{"compound": "Ag₇S₂ClF₂", "space_group": "Imm2", "method": "r2SCAN", "hole effective mass along the a axis [mₑ]": 1.1, "m*_h,∥c [mₑ]": 1.6, "hole effective mass along the b axis [mₑ]": 4.2}
{"compound": "Y₃PtSi₃", "space_group": "Imm2", "method": "r2SCAN", "4d-projected electron count per Y site in the occupied bands": 2.1, "mean energy of the filled yttrium 4d states measured from the Fermi level [eV]": -2.29, "5d-projected electron count per Pt site in the occupied bands": 9.0, "mean energy of the filled platinum 5d states measured from the Fermi level [eV]": -4.03, "3p-projected electron count per Si site in the occupied bands": 3.0, "mean energy of the filled silicon 3p states measured from the Fermi level [eV]": -3.06}
{"compound": "CrMn₂Pd₉", "space_group": "P4/mmm", "method": "r2SCAN", "magnetic moment per atom [μB/atom]": 0.00}
{"compound": "ordered WTe₀.₅Se₁.₅", "space_group": "P6̄m2", "method": "r2SCAN+rVV10", "E_f [eV/atom]": -0.46}